BaFeRhP2 [I-4m2], -0.5% uniaxial strain along [001] by PBEsol → density of states within about 0.2 eV of the Fermi level 0.444 states/eV per atom, energy relative to the unstrained cell 0.142 meV/atom, uniaxial stress, positive in tension -0.518 GPa
KAgTe [P4/nmm] by PET-OMAD-S (machine-learned potential) → bulk modulus 25 GPa
ORb2Se2Zn2 [C2/m], -2% uniaxial strain parallel to [100] by PET-OMat-S+D3(BJ) (machine-learned potential) → energy relative to the unstrained cell 2.512 meV/atom, uniaxial stress, positive in tension -1.706 GPa
Al3BP4 [Amm2] by PBEsol (remark: without LO-TO splitting) → top optical phonon 598 cm-1
Ag2CdSe4Sn [Pm] by r2SCAN → energy of formation -0.4 eV/atom; vs measured: Ag2CdSe4Sn (orthorhombic, Cmc21): formation enthalpy = -300.8 kJ/mol (298 K, EMF)
Br2GaI [P-1] by r2SCAN+D3(BJ) → volume 36 Å³/atom
AgPd2Sr2 [Immm], shear strain of +2.25% between the [010] and [100] directions by optB88-vdW → calculated band gap 0.0 eV
BaNi3 [R-3m], [0001] axis strained by +2%, remaining dimensions unchanged by PBEsol → density of states within about 0.2 eV of the Fermi level 0.957 states/eV per atom, mean Fermi velocity 2.692 10⁵ m/s, energy relative to the unstrained cell 2.970 meV/atom, uniaxial stress, positive in tension 2.498 GPa
Cu3S3SeV [R3m], +1.5% uniaxial strain parallel to [11-20] by r2SCAN (remark: without LO-TO splitting) → top optical phonon 446 cm-1
ordered TiSi0.5Sn0.5 [I-4m2] by PET-OMat-S (machine-learned potential) → energy of formation -0.3 eV/atom
Al3Cu2Ni [Cmmm] by PBEsol+DMFT → largest lasting moment of a d shell in the paramagnet 0.021 μB, largest instantaneous moment of a d shell 0.908 μB, mass enhancement of the quasiparticles 1.038
Cs3Rb2AuSb2 [R-3m] by LDA (remark: doubtful: it includes the strain energy of another functional's geometry) → energy of formation -0.5 eV/atom
Ca3MgO4 [Cmmm], [001] axis strained by +1.6%, remaining dimensions unchanged by HSE06+BSE → refractive index at 589 nm with excitons 2.014
Ca2CuO2F2 [I4/mmm] by PBEsol → lowest optical phonon at the zone centre (negative if imaginary) -113.9 cm⁻¹
Ba4SSe2Te [Pmmm] by PBEsol (remark: doubtful) → mean electron mass 0.41 m_e
Li2BaTiO4 [I-42m] by PBEsol (remark: without LO-TO splitting) → top optical phonon 713 cm-1
Cl2Cs2I2Mg [I4/mmm], [100] axis strained by -2.25%, remaining dimensions unchanged by PBEsol → energy relative to the unstrained cell 2.079 meV/atom, uniaxial stress, positive in tension -0.796 GPa
Br2I2OTe [C2/m], in the WOBr2I2 lattice by r2SCAN+rVV10 → lowest optical phonon at the zone centre (negative if imaginary) 26.19 cm⁻¹
Cr5Mo3 [P4/mmm] by PBEsol → volume 13 Å³/atom
TiIr4Al3 [I4/mmm] by r2SCAN-L → density of states within about 0.2 eV of the Fermi level 0.307 states/eV per atom
Co4NiPd3Si4 [I-42m] by PBEsol → density 7.987 g/cm³, mean distance to the nearest neighbour 2.254 Å, lattice constant a 5.041 Å, lattice constant c 11.88 Å, mean distance from the Co site to its first shell of neighbours 2.171 Å
AgAlSc2 [P4/mmm] by LAK → density of states within about 0.2 eV of the Fermi level 0.562 states/eV per atom, mean Fermi velocity 3.781 10⁵ m/s
Ba2IrPtO6 [Fm-3m] by TM (remark: not the ground state) → density of states within about 0.2 eV of the Fermi level 0.648 states/eV per atom, spin polarisation near the Fermi level -64.20 %, largest spin moment on one atom 1.307 μB
C2Si2Ti3V [Pmm2] by r2SCAN+SOC → energy of formation -0.4 eV/atom